Calculated properties

Formula & Symmetry & System & Functional & Remark & Result \\
\hline
reaction NiCp(NO)* → Ni(NO)* + (Cp)* on Si-terminated NiSi2(111) precovered with 5.2 I per nm² & - & simulation cell of 1.15 nm² in the surface plane & RPBE//rev-vdW-DF2 & it binds differently on the clean surface & transition-state destabilisation relative to the clean surface, both energies referenced to the gas (positive = less stable) 2.08 eV \\
gas-phase ligand exchange between GaF3 and SiCl4 to form GaClF2 and SiCl3F & - & - & ωB97X-D3(BJ) & - & length of the first reactant's gallium–fluorine bond undergoing reaction 1.73 Å; MBO of the reacting Ga–F bond in reactant 1 1.06; Hirshfeld charge of Ga in the first reactant 0.83 e; reacting Si-Cl bond distance in reactant 2 2.02 Å; Mayer bond index for the Si-Cl bond that reacts in the second reactant 1.25; Hirshfeld (stockholder) charge of silicon in the second reactant 0.34 e \\
wurtzite GaN & P63mc & F on N's site next to P on N's site, charge +1, spin 1/2, about C1 symmetry, nucleus: Ga with 4 N at 1.93 to 1.95 Å, 5.17 Å from the atom with the most spin & HSE06 & this charge is never the stable one; the isotropic part lacks core polarization & smallest-magnitude principal value of the ⁶⁹Ga hyperfine tensor 42.4 MHz; intermediate-magnitude principal value of the ⁶⁹Ga hyperfine tensor 42.8 MHz; principal value of A(⁶⁹Ga) with the greatest magnitude 51.5 MHz \\
Zn2SnO4 & P4122 & interstitial Ag & DD-RSH-CAM & the guest may have taken a host atom's site & dNN(Ag–O) at q = +4 1.95 Å; dNN(Ag–O) at q = +3 2.11 Å \\
baddeleyite-type hafnium oxide & - & Sc_Hf-v_O, minimum-energy configuration at every charge state & HSE06 & not checked against measurements & shift of the defect formation energy on -1.5% hydrostatic volume change, q = +1, Fermi level pinned at the valence band maximum -21 meV; shift of the defect formation energy on +1.5% hydrostatic volume change, q = +1, Fermi level pinned at the valence band maximum 8 meV; strain-induced shift in formation energy under -2% in-plane biaxial strain on (001), q = +1, EF = E_VBM -124 meV; strain-induced shift in formation energy under +2% in-plane biaxial strain on (001), q = +1, EF = E_VBM -1 meV; ΔEf (q = +1, EF = E_VBM) at -1% strain under uniaxial stress along [100] -20 meV; ΔEf (q = +1, EF = E_VBM) at +1% strain under uniaxial stress along [100] 15 meV \\
β-silicon nitride & - & point defect Se_N, -1 charged defect at the 2c N site on the threefold rotation axis & r2SCAN & - & d(Se–Si) to the closest Si atom 2.14 Å; Se–Si stretching force constant for the nearest Si atom 16.7 eV/Å²; separation of selenium from its 2nd nearest neighbouring silicon atom 2.16 Å; bond-stretching force constant between selenium and its 2nd closest silicon atom 15.5 eV/Å²; interatomic distance r(Se–Si) to the 3rd closest Si atom 3.06 Å; Se–Si stretching force constant for the 3rd nearest Si atom 1.5 eV/Å² \\
C (carbon) & No. 227 & Al_C-Mg_C, minimum-energy configuration at every charge state & r2SCAN & - & lowest principal value of the force dipole tensor at defect charge q = 0 (positive when it dilates the crystal) 18.8 eV; intermediate principal elastic dipole component, charge 0 (sign convention: positive = expansive) 57.1 eV; largest principal value of the elastic dipole tensor in charge state 0 (positive for lattice expansion) 64.8 eV \\
a-SiO2 on a-InGaZnO4 & - & Ga atom (bonded to 4 O at 1.80 to 1.92 Å; 4.8 Å from the defect's centre; 3.7 Å into the amorphous InGaZnO4 from the interface) at an O vacancy with added N (charge +5; 0.5 Å into the amorphous InGaZnO4 from the interface) in a stack & HSE06 & one small model of the interface; includes a wider rearrangement of the stack; an unsure alignment; atoms move off their sites; the passivant doesn't stay bonded at the defect & ground-state intrinsic atomic orbital (IAO) charge on the gallium atom 1.10 e \\